Calculated properties

| Formula | Space group | Theory | Result |
|---|---|---|---|
| C₄H₇KO₆ | No. 9 | r2SCAN+rVV10 and r2SCAN | largest effective transverse piezoelectric coefficient of a clamped film 0.24 C/m²; highest figure of merit for piezoelectric energy harvesting 1.5 GPa |
| GaAg₂BS₄ | No. 82 | r2SCAN | largest effective transverse piezoelectric coefficient of a clamped film 0.51 C/m²; highest figure of merit for piezoelectric energy harvesting 3.1 GPa |
| Fe₂La₂S₅ | No. 36 | r2SCAN and PBEsol+U | largest effective transverse piezoelectric coefficient of a clamped film 0.63 C/m² |
| AlRbSiO₄ | No. 33 | r2SCAN | largest effective transverse piezoelectric coefficient of a clamped film 0.39 C/m²; highest figure of merit for piezoelectric energy harvesting 2.6 GPa |
| SnNaKF₆ | No. 33 | r2SCAN | largest effective transverse piezoelectric coefficient of a clamped film 0.16 C/m²; highest figure of merit for piezoelectric energy harvesting 0.68 GPa |
| BeHg₃Te₄ | No. 121 | r2SCAN+rVV10 and r2SCAN | largest effective transverse piezoelectric coefficient of a clamped film 0.22 C/m²; highest figure of merit for piezoelectric energy harvesting 0.3 GPa |
| Ga₅La₃SiO₁₄ | No. 143 | r2SCAN | largest effective transverse piezoelectric coefficient of a clamped film 2.90 C/m²; highest figure of merit for piezoelectric energy harvesting 22.6 GPa |
| α-LiNH₂ | No. 82 | r2SCAN | largest effective transverse piezoelectric coefficient of a clamped film 0.22 C/m²; highest figure of merit for piezoelectric energy harvesting 0.9 GPa |
| TlP₅ | No. 26 | r2SCAN | largest effective transverse piezoelectric coefficient of a clamped film 0.25 C/m²; highest figure of merit for piezoelectric energy harvesting 0.5 GPa |
| CsH2F3 | P212121 | r2SCAN | largest effective transverse piezoelectric coefficient of a clamped film 0.02 C/m²; highest figure of merit for piezoelectric energy harvesting 0.01 GPa |
| SnSb₂Se₅ | No. 1 | r2SCAN+rVV10 and r2SCAN | largest effective transverse piezoelectric coefficient of a clamped film 0.36 C/m²; highest figure of merit for piezoelectric energy harvesting 1.1 GPa |
| LiTl3Mo2O8 | P63mc | r2SCAN | largest effective transverse piezoelectric coefficient of a clamped film 0.80 C/m²; highest figure of merit for piezoelectric energy harvesting 3.7 GPa |